Calculated properties

Crystal; Space group; System; Functional; Remark; Result
substitutional nitrogen (N_O) near the interface in an amorphous HfO2-on-SiO2 stack, both layers amorphous; -; within a-HfO2, 1.3 Å beyond interface 1, first shell of 3 Hf; TASK; "one site in one model; shallow levels aren't counted; includes a wider rearrangement of the stack; a more oxidized form may be more stable"; "thermodynamically stable charge state with EF at the valence band maximum of amorphous HfO2 5 e; charge state of lowest formation energy at the conduction band minimum of amorphous HfO2 -1 e"
third transition state in the aqueous cleavage of the Si-O bond of Si(OH)2F-OH by water; -; "3 further explicit waters, in pure water, associative path; at this point: H transfer"; ωB97M-V/SMD//B3LYP-D4; -; "Si–O(leaving group) Wiberg bond index 0.49; q_IAO(central Si) 1.92 e; IAO charge on the leaving O -0.81 e"
TaSi2; P6222; Re migration by the interstitial mechanism; r²SCAN; not checked against measurements; "migration barrier in all three dimensions 1.75 eV; transition-state solution energy of Re, highest saddle, vs. elemental bulk Re 6.03 eV"
cubic RuTi; Pm-3m, No. 221; potassium at the ruthenium position; PBEsol on r2SCAN geometries; not checked against measurements; solution energy of K relative to bulk K and bulk Ru 7.34 eV
amorphous 3:1:1 indium-gallium-zinc oxide; -; O atom (neighbours Zn at 1.89 Å (which has 3 O), In at 2.20 Å (6 O), In at 2.23 Å (6 O), In at 2.25 Å (6 O)), quenched, defect-free, sample ID 5, 1 eV broadening applied, energy calibrant: measured ZnO peak; LAK with a full core hole on r2SCAN geometries; "such values missed their lab check; a learned potential made the glass"; "leading-edge position of the O K-edge XAS at σ_abs = 0.25 Mb 532.20 eV; centroid energy of the O K-edge absorption spectrum between 528 and 548 eV 537.79 eV; position of the 1st of 2 absorption peaks at the O K edge 534.3 eV; energy position of oxygen K-edge XANES peak 2 of 2 538.5 eV"
vapor-phase conversion of Ru(CH2CHCH2)2 into Ru(CH2CHCH2)2(NH2)2 via N2H4 oxidative addition; -; -; r2SCAN-D4//ωB97X-D3(BJ); the same calculation in ωB97M-V missed its lab check on transition metals' reaction enthalpies; ΔH_rxn at 298 K -211.6 kJ/mol
intermediate complex on the reactant side of the transition state for the gas-phase insertion WOCl4 + GeH2 → WO(GeH2Cl)Cl3; -; total electron spin 0; PW6B95-D3(BJ)//ωB97X-D3(BJ); not checked against measurements; ΔH(298 K) relative to separated reactants -108.9 kJ/mol
amorphous InGaZnO4 capped with amorphous Al2O3; -; "Ga atom (bonded to 4 O at 1.80 to 1.91 Å; 4.6 Å from the defect's centre; 4.5 Å into the amorphous InGaZnO4 from the interface) at an O vacancy with added H (charge +3; 1.6 Å into the amorphous InGaZnO4 from the interface) in a stack"; HSE06 ΔSCF; "atoms' shifts narrowly missed their lab check; one small model of the interface; includes a wider rearrangement of the stack; an unsure alignment; atoms move off their sites; the passivant doesn't stay bonded at the defect"; EB − ⟨EB⟩ for Ga 2p (average taken inside the amorphous InGaZnO4 without the defect) 0.90 eV
the gas-phase oxygen transfer Pt(PF3)3 + N2O → PtO(PF3)3 + N2; -; -; ωB97X-D3(BJ); -; "Hirshfeld charge of Pt in the first reactant -0.03 e; d(N–O) of the reacting bond in the second reactant 1.18 Å; MBO of the reacting N–O bond in reactant 2 1.74; Hirshfeld charge q(N) at the reaction centre of the second reactant 0.22 e"
the reaction SiH(CH3)3* → SiH(CH3)2* + CH3* on Mo(110) precovered with 10.7 F per nm²; -; 1.12 nm² cell; harmonic transition-state theory on RPBE//rev-vdW-DF2; "the layer has a lower arrangement that the search missed; the layer rearranges into a higher form than its reference, and a lower one may exist; only an estimate, as no saddle converged; may be too fast, as any rise to the separated fragments isn't counted"; decadic logarithm of the reactive sticking coefficient at 300 °C in the absence of blocking by the layer -20.1
rock salt MgO; -; defect pair of fluorine at the oxygen position and boron at the magnesium position, charge +1, spin 1/2, about Cs symmetry, nucleus: Mg with 6 O at 2.04 to 2.11 Å and 1 B at 2.54 Å, 2.54 Å from the atom with the most spin, mean of 2 alike; HSE06; the isotropic part lacks core polarization; "²⁵Mg isotropic hyperfine coupling constant -3.85 MHz; anisotropic ²⁵Mg hyperfine coupling constant b (A∥ = a + 2b) -0.16 MHz"
hydroxylated hexagonal La2O3(0001), with 10.0 OH per nm²; -; band of the Hf-Cl stretch of Cl bonded to Hf (one mode per cell) at the reacting site after the step O-H* + O-HfCl3* → (O)2HfCl2* + HCl (earlier: HfCl4 binds at O-H and loses Cl as HCl), 1.2 nm² cell; r2SCAN+rVV10; "such values missed their lab check in r2SCAN+rVV10; one of several forms of this termination; the product may have lower forms; less sure, as it couples to atoms that were held"; "ω_harm 327 cm⁻¹; harmonic band position after H → D exchange 318 cm⁻¹"
Ge(110), with one F on each top Ge atom; -; "etch step (*Ge)(*GeF)GeF2 + H(g) → (*GeF)GeHF2 + *Ge• (H• breaking the Ge-Ge back bond; once the site has reacted with 1 F2), 1.36 nm² cell"; r2SCAN+rVV10; not checked against measurements; E(product) − E(separated reactants) -1.95 eV
cubic Nb3Al; Pm-3n, No. 223; freestanding nanowire (growth direction [100], diameter 0.59 nm), 8 atoms per unit cell, composition Al2Nb6, competing magnetic state with local moments up to 0.28 μ_B summing to 0.26 μ_B; r²SCAN; "not checked against measurements; magnetic here, unlike the bulk, perhaps spuriously; functionals differ widely on its moments; another spin state competes"; specific ballistic conductance Gb/A along the wire axis at room temperature 0.893 ×10¹⁵ S/m²
hexagonal BN; -; defect pair of the hydrogen interstitial and silicon at the boron position, at the measured lattice, charge +1, spin 1/2, about Cs symmetry, nucleus: N with 3 B at 1.45 to 1.46 Å, 2.84 Å from the atom with the most spin; DD-PBE0 on HSE06 geometries; this charge is never the stable one; "isotropic part of the nitrogen-14 hyperfine tensor 17.8 MHz; axial part b of the ¹⁴N hyperfine interaction (A∥ = a_iso + 2b) 5.09 MHz; quadrupolar coupling constant CQ for nitrogen-14 0.17 MHz; local spin population from Voronoi analysis 0.100 electrons"
OH/H2O-terminated GaN(0001) (3:1, one adsorbate on each top Ga atom); -; "Si atom (in C5H16NSi, which has no bond to the surface; bonded to 3 C and N) of reacted SiMe3(NMe2) (turned into C5H16NSi (with H from the slab, with no bond to the surface)), at a coverage of 0.95/nm²"; PBEsol ΔSCF on r2SCAN+rVV10 geometries; "not checked against measurements; the slab has an unscreened polarization field; the surface is metastable, as it has a lower form; other products may be lower"; EB(Si 2p3/2) − EB(Si 2p3/2, Si bonded to N and 3 C in SiMe3(NMe2) gas) 1.04 eV
clean GaAs(110) surface; -; "reaction Ga(CH3)3(g) → Ga(CH3)2* + CH3* (dissociative adsorption; Ga(CH3)2 goes to the Sb atom and CH3 to the Ga atom) at two bonded surface atoms (bare Ga and bare Sb), 1.35 nm² supercell"; r2SCAN+rVV10; -; "ZPE correction to the activation barrier, relative to the adsorbed state 0.01 eV; difference in zero-point energy between the transition state and the separated reactants 0.06 eV; ZPE contribution to the adsorption energy of the precursor state before reaction 0.05 eV; ZPE contribution to the overall reaction energy, from the separated reactants to the product 0.06 eV"
amorphous In-Zn oxide (In:Zn = 5:1); -; "O atom (bonded to 3 In; 3.00 Å from the defect) at an O vacancy (charge +2; the missing O was bonded to 4 In; nearest metals In at 2.4 Å, In at 2.4 Å, In at 2.6 Å, In at 2.7 Å and In at 3.6 Å)"; LAK on r2SCAN geometries; "such values missed their lab check; a learned potential made the glass"; ¹⁷O C_Q 3.94 MHz
gaseous AsMe2(OSiMe3)⁺; -; doublet, cation of: dimethyl(trimethylsiloxy)arsine; ωB97X-D3(BJ); -; "net atomic charge of arsenic in the Hirshfeld scheme 0.59 e; Hirshfeld charge q(CH3) of each methyl ligand 0.16 e; Hirshfeld charge on the trimethylsiloxide ligand 0.10 e; Hirshfeld spin density on As 0.60; unpaired spin population on each methyl ligand from Hirshfeld analysis 0.1; Hirshfeld spin on OTMS 0.18"
alpha-quartz SiO2; P3221, No. 154; defect pair of the copper interstitial and zirconium at the silicon position, charge 0, spin 1/2, about C1 symmetry, nucleus: O with 2 Si at 1.63 to 1.64 Å and 1 Cu at 2.13 Å, 2.13 Å from the atom with the most spin; HSE06; this charge is never the stable one; site-projected net spin of p character (PAW sphere) 0.009 electrons
tetragonal (P42/nmc) Hf0.5Zr0.5O2:Y,Cl with Y at a cation-site fraction of 6.25% and Cl at an anion-site fraction of 3.12%; -; no applied stress, one SQS realization with cell contents Hf15Zr15Y2O62Cl2; r2SCAN+rVV10; "not checked against measurements; the tetragonal cell is distorted, and is tetragonal only on average"; "K_VRH 183 GPa; shear modulus (Voigt–Reuss–Hill average) 59 GPa"
second intermediate in the aqueous cleavage of the Si-O bond of Si(OH)F2-OH by HF with H3PO4; -; "3 further explicit waters, etchant at 1 mol/L, its parts already together, associative path; at this point: adduct"; ωB97M-V/SMD//B3LYP-D4; -; "Si–O(leaving group) Wiberg bond index 0.45; q_IAO(central Si) 2.04 e; IAO charge on the leaving O -0.72 e"
monoclinic HfO2; -; defect pair of sulfur at the oxygen position and calcium at the hafnium position, charge +1, spin 1/2, on the O site with 3 Hf at a mean 2.08 Å, about C1 symmetry, nucleus: O with 4 Hf at 2.12 to 2.28 Å, 2.82 Å from the atom with the most spin; HSE06; this charge is never the stable one; "smallest-magnitude principal value of the ¹⁷O hyperfine tensor -2.32 MHz; intermediate-magnitude principal value of the ¹⁷O hyperfine tensor -2.51 MHz; ¹⁷O A-tensor eigenvalue of largest magnitude -8.45 MHz; core contribution to the ¹⁷O Fermi contact term 1.35 MHz"
non-crystalline In-Ga oxide of metal composition In:Ga = 3:1; -; "O atom (bonded to 4 In; 3.46 Å from the defect) at an O vacancy holding one H (charge +1; as H on metal; the missing O was bonded to 3 In and 1 Ga; nearest metals Ga at 2.0 Å, In at 2.1 Å, In at 2.2 Å, In at 2.4 Å and In at 3.6 Å)"; HSE06 on r2SCAN geometries; "such values missed their lab check; a learned potential made the glass"; ¹⁷O C_Q -1.88 MHz